DFT results

1. ZrCuGe2 (P4/nmm), dilute P solute: r2SCAN (remark: it replaces Ge; with a chemical potential of -0.12 eV for the replaced atom) E_sol relative to the pure solute element -1.18 eV
2. PrSeTe2 (Cmcm, #63), (010) surface, 2 Te termination above Pr: r2SCAN+rVV10 surface relaxation Δz of the outer Te atoms (relative to the slab center, outward positive) 0.00 angstrom
3. BaLaAuSeS2 (Cmcm), Se vacancy: r2SCAN+rVV10 with HSE06 band edges (remark: further charges may be stable) luminescence band width at 300 K for capture of an electron by the defect with charge +2 0.38 eV
4. HfZrO4 (Pc), Ga on Hf's site next to Si on Hf's site, an ordered alloy: PBE0 pairing energy for (Ga_Hf–Si_Hf)^× formed from Ga_Hf′ + Si_Hf^• (energy cost of separating the pair) 0.71 eV, pairing energy for (Ga_Hf–Si_Hf)′ formed from Ga_Hf′ + Si_Hf^× (energy cost of separating the pair) 0.59 eV
5. CaV3O7 (Pnma), (110) surface, ending in O over V: r2SCAN+U surface energy 0.94 J m-2
6. CoSiTi (Pnma, #62), (001) surface, Ti termination above Si: r2SCAN mean in-plane tensile surface stress 0.9 N/m
7. orthorhombic CMo2, isolated In solute atom: r2SCAN (remark: it replaces Mo; with a chemical potential of -0.08 eV for the replaced atom) E_sol relative to the pure solute element 2.51 eV
8. F6NiSr (R-3m, #166), (11-20) surface, 2 F termination above SrNiF2: r2SCAN+U energy of filled surface states above the top of the valence band 0.13 eV, mean in-plane tensile surface stress 0.9 N/m